DFT results

Formula  Space group  Case  Functional  Remark  Result  experiment
Zr₂Pd₃AlCl₂  I-4m2  at p = 1 GPa  LDA  -  density of electronic states g(E) within roughly 0.2 eV on either side of the Fermi level 0.554 states/eV per atom  -
WSSe  -  2D slab, +3.2% biaxial strain in its plane  PBEsol  -  calculated band-gap energy 1.13 eV  -
CoPd  P-6m2  -1.5% uniaxial strain along [0001]  MACE-MPA-0 (machine-learned potential)  -  V/N 13.3 Å^3/atom  -
AuTlTe$_{2}$  No. 119  -2.25% biaxial strain in the (001) plane, other dimensions held  PBEsol  -  density of electronic states g(E) within roughly 0.2 eV on either side of the Fermi level 0.451 states/eV per atom; mean Fermi velocity ⟨v$_{F}$⟩ 7.058 10⁵ m/s; strain energy E$_{s}$ 7.720 meV/atom; direction-averaged in-plane stress σ$_{ip}$ (positive for tension) -2.054 GPa  -
In$_{3}$GaNAs$_{3}$  No. 25  -  PBE+D3  -  V/N 23.9 Å^3/atom  -
CsLaNF  R3m  -  PBE  -  V/N 23.1 Å^3/atom  -
Ag3Al  I4/mmm  -  revTPSS  doubtful: it includes the strain energy of another functional's geometry  formation energy per atom -0.08 eV/atom  -
Cs$_{4}$CdNi$_{3}$F$_{12}$  No. 166  +1.2% biaxial strain in the (0001) plane  r²SCAN  -  net spin moment 0.30 μ_B/atom  -
Zn$_{2}$SSe  No. 8  -0.5% biaxial strain in the (100) plane  Stillinger-Weber (force field)  -  strain energy E$_{s}$ 0.526 meV/atom; direction-averaged in-plane stress σ$_{ip}$ (positive for tension) -0.784 GPa  -
cubic BaZrO$_{3}$  -  -2.25% biaxial strain in the (001) plane, other dimensions held  PBE  -  lowest ω$_{opt}$(Γ) (< 0 if imaginary) 100.1 cm⁻¹; mean electronic dielectric constant ε$_{∞}$ 4.870  unstrained BaZrO3 (Pm-3m): electronic permittivity 4
GeSb$_{2}$Se$_{4}$  No. 119  -  PET-MAD-S 1.6 (machine-learned potential)  without LO-TO splitting  highest-frequency Γ mode without LO–TO splitting 138 cm⁻¹  -
PtPdNi$_{2}$Ge$_{4}$  No. 6  -  PBEsol  -  formation energy per atom -0.41 eV/atom  -
PdNi6AgIn4  Pmm2  +1.5% biaxial strain in the (001) plane  PBE  -  longest center-to-vertex distance in the In coordination polyhedron 3.059 Å; out-of-plane strain normal to (001) -1.276 %  -
KI  Pm-3m  +1.6% biaxial strain in the (110) plane  HSE06@PBE  -  calculated band-gap energy 4.24 eV  unstrained KI (rock salt, Fm-3m): band gap 6.34 eV (mostly low-temperature values)
Co$_{3}$NiSi$_{8}$  No. 221  -  PBEsol  -  polycrystalline shear modulus in the Voigt-Reuss-Hill approximation 78.83 GPa; Young's modulus (Voigt–Reuss–Hill average) 207.7 GPa; C$_{11}$ 253.4 GPa; C$_{12}$ 157.9 GPa; C$_{44}$ 110.3 GPa  -
ScAlN$_{2}$  No. 166  -1% biaxial strain in the (0001) plane  LDA  -  calculated band-gap energy 0.34 eV  -